Simulation summary

Compound	Symmetry	System	Method	Remark	Result
Si in place of Al at the 180° domain wall on (10-10) in wurtzite AlN	-	the zigzag inversion boundary IDB*, charge +1, one defect per 185 Å² of wall, wall moving held flat	PBEsol on r2SCAN+rVV10 geometries	not checked against measurements	barrier for the same area of wall without the defect 5.594 eV
H segregated at the Σ7 (321)[-111] symmetric tilt grain boundary in fcc Cu	-	one solute atom per 0.96 nm²	r²SCAN	this method missed its lab check	segregation energy from an interstitial site in bulk Cu (negative if bound) (most stable site) -0.16 eV
Si at the coincidence interface of Ir(111) with Si-terminated 3C-SiC(111)	-	one solute atom per 0.77 nm², matched at 4:3 surface cells, rotated by 30°, SiC strained by 1.9% and 1.9%	r²SCAN	not checked against measurements; an idealized interface, with no sites tried inside the SiC; the conductor would break within itself first	free-surface segregation energy from a substitutional site in bulk Ir (negative if bound) (solute on the Ir fracture surface) -0.99 eV
clean Ru(0001)	-	reaction Hf(OtBu)4 → Hf(OtBu)3* + OtBu* (Hf(OtBu)4 = tetrakis(tert-butoxo)hafnium) at a full inhibitor layer of trimethoxy(propyl)silane (bound by Si(nPr)(OMe)3 → SiC6H15O3* + ½ H2; 1.9 per nm²), less one molecule per cell,, 1.57 nm² cell, gas at 10 Pa	transition-state theory on r2SCAN+rVV10	not checked against measurements; with estimated vibrations	log10 of the prefactor of the reaction from the adsorbed state in s⁻¹ (250 °C) 11.8; log10 of the rate constant of the reaction from the adsorbed state in s⁻¹ (250 °C) -6.1
indium gallium zinc oxide (ZnInGaO4)	R3m, no. 160	Mg-on-Zn substitution, ordered model, neutral	r²SCAN	-	displacement of Mg from the lattice site 0.08 Å
decomposition of adsorbed SiCl3I to adsorbed SiCl3 and adsorbed I on the silicon-terminated (10-11) face of hexagonal MoSi2	-	-	rev-vdW-DF2	-	Si-I distance in the transition state (breaking bond) 2.76 Å; magnitude of the transition state's imaginary frequency (rigid slab) 25 cm-1; net Bader charge on the adsorbate in the transition state -0.29 e; zero-point correction to the forward barrier -0.02 eV
aqueous hydrolysis of the Si-N bond of Si(OH)3-NHSiH3 (Si3N4 cluster model) assisted by F⁻	-	3 further explicit waters, etchant at 1 mol/L, direct path with no adduct	LC-ωPBE-D3(BJ)/SMD//B3LYP-D4	this method missed its lab check	Gibbs energy of the reactant complex relative to the separated reactants (25 °C) 14.9 kJ/mol; Gibbs energy of the transition state relative to the separated reactants (Si-O forms, Si-N breaks and H transfer, 25 °C) 79.3 kJ/mol; Gibbs energy of the product complex relative to the separated reactants (25 °C) -10.4 kJ/mol
anatase TiO2:Si (1 Si_Ti per 8 f.u.)	-	stress-free, space group P-42m, the ideal anatase cell's axes a ≤ b	PBEsol on r2SCAN+rVV10 geometries	not checked against measurements	mean Born effective charge of Ti along a 6.26 e; mean Born effective charge of Ti along b 6.26 e; mean Born effective charge of Ti along c 5.57 e; mean Born effective charge of Si along a 4.88 e; mean Born effective charge of Si along b 4.88 e; mean Born effective charge of Si along c 4.40 e
BaTiO3 perovskite	-	(001) film at -1% biaxial strain, space group Cm, pseudocubic axes a ≤ b	GGA-PBEsol	not checked against measurements; functionals give different space groups	lattice constant a 3.950 Å; lattice constant b 3.950 Å; lattice constant c 4.051 Å; volume per formula unit 63.21 Å³; mean bond angle at the anions that join octahedra 172.9 degrees; largest deviation of a cell angle from 90° 0.1 degrees
monoanion [CrO2Cl2(OH)]⁻ in water solution	-	trigonal bipyramidal, singlet	ωB97M-V/SMD//B3LYP-D4 with no outer waters	-	lowest Wiberg bond order from Cr to Cl 0.49; highest Wiberg bond order from Cr to Cl 0.56; Wiberg bond order from Cr to oxo 1.85; Wiberg bond order from Cr to hydroxide 0.68
phosphosilicate glass with one P to eight Si (modelled as Si32P4O74)	-	reaction Si-O + H2O → Si-OH + H-O of one molecule with one Si-O bond, at one 1.62 Å bond picked as typical, with the attacked Si bonded to 4 O, and the leaving O to 2 Si at an angle of 148° to the bond, in the product	r2SCAN+rVV10	the glass is a bond-switching model	distance from the attacked Si to the leaving O 3.18 Å; distance from the attacked Si to the molecule's O 1.63 Å; distance from the molecule's O to the transferred H 2.05 Å; distance from the leaving O to the transferred H 0.96 Å
atomic Al adsorbed on Al-terminated θ-CuAl2(001) precovered with 10.9 O per nm²	-	1.46 nm² cell	r2SCAN+rVV10//rev-vdW-DF2	the same calculation in rev-vdW-DF2 missed its lab check on clean surfaces; the surface itself rearranges; the layer has a lower arrangement that the search missed; may include a further rebuilding of the surface	formation energy (against Al(s)) -0.97 eV; change in adsorption energy from the clean surface (positive if weaker) -1.14 eV